Mg_Si at the C core of the 30° Shockley partial dislocation in carborundum (space group #216) (Burgers vector 1/6⟨112⟩, line along ⟨110⟩, glide plane (111), core structure: glide set, with its core atoms paired along the line, one defect per 12.3 Å of line) was studied in r²SCAN (remark: this method missed its lab check in Si), where its dislocation binding energy of the defect with charge -1, positive if attractive equals 1.40 eV, its dislocation binding energy of the defect with charge 0, positive if attractive equals 1.55 eV and its dislocation binding energy of the defect with charge -2, positive if attractive equals 0.91 eV.